First-principles data

[r2SCAN+D3(BJ)-ATM] intermetallic Rh3CuAl4 in Pmmm, neutral Al_Rh defect (site 1 of 2), 32 atoms per supercell, pure elements as reference: energy of formation = 2.52 eV
[OFR2] intermetallic BaZnIn in C2/m: computed band gap = 0.00 eV
[r2SCAN+rVV10] Au4GeSb3 in Pm-3m: D(E) averaged from about 0.4 eV below to about 0.4 eV above EF = 0.417 states/eV per atom
[LDA] intermetallic CaBi in P4/mmm, (110) surface, 10.5 Å thin film (remark: doubtful: it includes the strain energy of another functional's geometry): specific surface energy = 0.55 J/m^2
[PBEsol] In3NP2 in Imm2: formation energy = -0.06 eV/atom
[r²SCAN] Ra2MgSb2 (radium magnesium antimonide) in Ibam, neutral V_Sb defect, 30 atoms per supercell, pure elements as reference: energy of formation = 3.77 eV
[HISS] intermetallic V3Cr5 in P4/mmm, (110) surface, 8.1 Å thin film: D(E) averaged from about 0.2 eV below to about 0.2 eV above EF = 0.543 states/eV per atom
[PBEsol] CaSeO4 in Cmce, F_O defect (site 1 of 3), 1 out of 16: energy of substitution = -0.55 eV
[HSE06] Ga3Al2PSb4 in R3m, (11-20) surface, 6.4 Å thin film: EA = 4.64 eV
[PBEsol] wurtzite CdO, (11-20) surface, 5.4 Å thin film: EA = 4.97 eV
[optB88-vdW] MgSiPAs in I212121, Te_As defect, 1 out of 10 (remark: doubtful: it includes the strain energy of another functional's geometry): energy of substitution = 1.18 eV
[rVV10] Mo2SSe2Te in Cm, sheet, 2 layers (remark: doubtful): EA = 4.36 eV
[r²SCAN] Y4As3Te in Pmmm, neutral V_Y defect (site 2 of 3), supercell of 32 atoms: D(E) averaged from about 0.4 eV below to about 0.4 eV above EF = 0.143 states/eV per atom
[PBEsol] MgPd2Zn5 in C2/m (remark: doubtful): D(E) averaged from about 0.4 eV below to about 0.4 eV above EF = 0.284 states/eV per atom
[BEEF-vdW] PdAl3 in Pnma, (100) surface, 13.4 Å film (remark: doubtful): D(E) averaged from about 0.2 eV below to about 0.2 eV above EF = 0.349 states/eV per atom
[r2SCAN+rVV10+SOC] LaNi4Si (lanthanum nickel silicide) in Cmmm, Hf_La defect, 1 out of 6: D(E) averaged from about 0.4 eV below to about 0.4 eV above EF = 0.604 states/eV per atom
[r²SCAN] intermetallic Mg3PdAl3Sn2 in P-62m: atomic volume = 20.0 Å³/atom
[PET-MAD-S 1.6 (machine-learned potential)] Au4AgIn in C2/m: atomic volume = 18.3 Å³/atom
[HSE06] Rb2Co2NiS4 in Fmmm, (110) surface, 9.8 Å film: net magnetization = 0.33 μB per atom
[r2SCAN+D3(BJ)] Hf5S5Se3Te2 in Cm, neutral V_S defect (site 3 of 5), supercell of 30 atoms: average nearest-neighbor outward relaxation at the defect site = 0.327 angstrom, max. displacement of host atoms = 0.383 angstrom
[PET-OMat-S (machine-learned potential)] Ti6MnP2 (titanium manganese phosphide) in P-62m: C44 = 88.87 GPa, νH = 0.293, polycrystalline longitudinal elastic wave velocity vl = 6.923 km s⁻¹, speed of sound (shear waves, polycrystal) = 3.746 km s⁻¹, Debye temperature derived from elastic moduli = 506.4 K
[r²SCAN] intermetallic Y2Ir4NiGa3 in C222: a-axis length = 5.755 angstrom, unit-cell edge length b = 5.759 angstrom, cell parameter along the c axis = 10.49 angstrom
[r²SCAN] intermetallic Fe10CoNi in P-1: D(E) averaged from about 0.4 eV below to about 0.4 eV above EF = 0.475 states/eV per atom, spin polarization near the Fermi level = -46.11 %, Voigt–Reuss–Hill shear modulus = 95.90 GPa, VRH-averaged elastic modulus E = 246.6 GPa, largest single-site spin moment (m_max) = 2.866 μB, enthalpy of mixing ΔH_mix from the C2/m end members Fe5Co and Fe5Ni = -7.561 meV atom⁻¹
[MACE-MPA-0 (machine-learned potential)] TaMoN (tantalum molybdenum nitride) in R3m: formation energy = -0.54 eV/atom
[r²SCAN] PbPdO2 in Imma, Ni substituting for Pd, 1 in 8: a-axis length = 5.433 angstrom, unit-cell edge length b = 9.392 angstrom, cell parameter along the c axis = 4.697 angstrom, ⟨d⟩ from the doped site to its 4 NNs = 1.888 angstrom, relative change in mean atomic volume = -1.586 %
[PBEsol] Sr2AlBiO6 (strontium aluminum bismuth oxide) in P21/c, neutral V_O defect (site 3 of 3), 40 atoms per supercell, pure elements as reference: energy of formation = 1.98 eV
[PBEsol] Pt2CuAl in Pmmm, Ag substituting for Cu, 1 in 8: energy of substitution = 0.70 eV
[PBEsol] Rb2ZnAsH in P21/m: atomic volume = 27.7 Å³/atom
[r2SCAN+D3(BJ)+SOC] HfZr2C3 (hafnium zirconium carbide) in I4/mmm, (001) surface, 13.9 Å thin film: work function φ = 3.94 eV
[vdW-DF3-opt1] In5Al2Sb7 (indium aluminum antimonide) in Cm, Hg_Al defect (site 1 of 2), 1 out of 6 (remark: doubtful: it includes the strain energy of another functional's geometry): energy of substitution = 0.83 eV
[r2SCAN+rVV10] intermetallic La7Rh3 in P63mc, Ni_Rh defect, 1 out of 12 (remark: doubtful: it includes the strain energy of another functional's geometry): energy of substitution = 1.09 eV
[HISS] SrAgBiSe3 in P21/m, Hf substituting for Bi, 1 in 4 (remark: doubtful: the k-mesh, or the interpolation on it, may be too coarse): computed widest band gap in the vicinity of the Fermi level = 1.690 eV, computed E_LUMO − E_HOMO = 0.148 eV